Calculated properties

Zn2ScSbS6 [R3]; GGA-PBEsol; formation energy per atom: -0.71 eV atom⁻¹
CaHOBr [P63mc], fixed SrHOBr cell; PET-OMAD-S (machine-learned potential) (remark: without LO-TO splitting); highest phonon wavenumber at q = 0 (without LO–TO splitting): 3577 cm^-1
MgSrBaP2 [Cm]; r²SCAN; hole effective mass (harmonic mean over directions): 0.585 m_e; max. Γ phonon freq. (computed cell): 309.1 cm^-1; ΔH_mix relative to Ba2MgP2 (Cmc21) and Sr2MgP2 (Cmc21): 9.891 meV per atom
Mg2NaKAs2 [P4mm]; HSE; softest optical mode frequency at q = 0 (negative if unstable): 84.05 cm^-1
kesterite ZnAg2SiS4; GGA-PBEsol; electron band mass: 0.19 m_e
Nb3CrC4 [Pm-3m], +1% biaxial strain in the (001) plane; PET-OMat-S (machine-learned potential) (remark: without LO-TO splitting); highest phonon wavenumber at q = 0 (without LO–TO splitting): 578 cm^-1
ordered Mg0.5Hg0.5S [P3m1]; DFT-LDA; volume per atom: 23.2 Å³ per atom
PbHgS2 [P-4m2]; DFT-LDA; calculated bandgap: 0.56 eV
LaKSe2 [P-3m1]; r²SCAN; hole effective mass (harmonic mean over directions): 0.691 m_e
ordered Ba0.5Sr0.5Te [R3m]; PBEsol on HSE06 bands with spin–orbit coupling; electron mobility averaged over all directions at 300 K: 36.14 cm2/V·s; basal-plane electron mobility at 300 K: 38.42 cm2/V·s; c-axis electron mobility μ_n (300 K): 31.59 cm2/V·s; direction-averaged hole drift mobility at 300 K: 39.61 cm2/V·s; basal-plane hole mobility at 300 K: 25.15 cm2/V·s; hole mobility along the c axis at 300 K: 68.52 cm2/V·s
GaPbTlBr6 [P3]; MGGAC (remark: doubtful); hole effective mass (harmonic mean over directions): 2.059 m_e
MoKCs2Br6 [Fm-3m]; BEEF-vdW; maximum local spin moment: 2.518 Bohr magnetons
InAuMg [F-43m]; HSE (remark: without LO-TO splitting); highest phonon wavenumber at q = 0 (without LO–TO splitting): 203 cm^-1
MgBaSbF [P4/nmm]; r²SCAN (remark: without LO-TO splitting); highest phonon wavenumber at q = 0 (without LO–TO splitting): 291 cm^-1
GaIn3NAs3 [R3m]; GGA-PBEsol; DOS within ~0.2 eV of E_F: 0.134 states/eV per atom
DyNaS2 [R-3m], (11-20) in-plane biaxial strain of +1%; GGA-PBEsol; DOS within ~0.2 eV of E_F: 1.473 states/eV per atom; Fermi-surface average of v_F: 0.458 10⁵ m/s; spin polarisation in the vicinity of the Fermi level: -100 %; maximum local spin moment: 4.820 Bohr magnetons; strain energy: 1.324 meV per atom; ⟨σ_∥⟩ (tension positive): 0.942 GPa
Ga2TiZn [P4/mmm]; DFT-LDA; formation energy per atom: -0.48 eV atom⁻¹
Au2Pd3V [Cmmm]; SevenNet-l3i5 (machine-learned potential) (remark: not the ground state); G_Hill: 41.08 GPa; aggregate Young's modulus Y (VRH): 112.4 GPa; Voigt-Reuss-Hill Poisson ratio ν_VRH: 0.368; polycrystalline longitudinal sound velocity: 3.868 km/s; polycrystalline transverse sound velocity: 1.766 km/s; θ_D^el: 234.9 K
LuYPAsO8 [I-4m2]; PET-OMAD-S (machine-learned potential) (remark: without LO-TO splitting); highest phonon wavenumber at q = 0 (without LO–TO splitting): 1003 cm^-1
ZnNiPtCd [I-4m2]; DFT-LDA; DOS within ~0.2 eV of E_F: 0.332 states/eV per atom; Fermi-surface average of v_F: 7.803 10⁵ m/s
In2STeSe [Cc]; PET-OMAD-S+D3(BJ) (machine-learned potential); polycrystalline transverse sound velocity: 1.774 km/s; θ_D^el: 194.0 K
Ti3S2Se4 [P3m1]; LDA (VWN); DOS within ~0.2 eV of E_F: 0.297 states/eV per atom
InPt3Sb [P-6m2], fixed Ni3InSb cell; HSE; DOS within ~0.2 eV of E_F: 0.249 states/eV per atom
WTa2HfO10 [P4mm], sheared by +5.4% between the [110] and [001] axes; GGA-PBEsol (remark: without LO-TO splitting); highest phonon wavenumber at q = 0 (without LO–TO splitting): 1019 cm^-1
Al5P2As2Sb [R3m]; HSE; calculated bandgap: 0.94 eV
Cd2Rb3Cl7 [I4/mmm]; GGA-PBEsol; softest optical mode frequency at q = 0 (negative if unstable): 26.51 cm^-1; direction-averaged optical dielectric constant: 3.077; n_avg (long-wavelength limit, mean over directions): 1.754; birefringence (n_e − n_o): -0.027
Mn2La2O3Se2 [I4/mmm]; PBEsol+SOC; magnetic moment per atom: 0.00 μB/atom
Al2GaIn2As5 [I-4m2]; GGA-PBEsol; polycrystalline transverse sound velocity: 2.638 km/s; θ_D^el: 299.9 K
Nb3W2 [Fmmm]; PET-OMAD-S (machine-learned potential); volume per atom: 16.7 Å³ per atom
ScSnSbTe4 [R3m], +1% uniaxial strain along [0001]; rVV10; strain energy: 0.442 meV per atom; uniaxial stress (tension positive): 0.444 GPa
Zn3Mg3S5Se [P3m1]; PBE0; calculated bandgap: 3.64 eV
Rh2RuCuHf8 [I4/mmm]; r²SCAN+SOC; calculated bandgap: 0.00 eV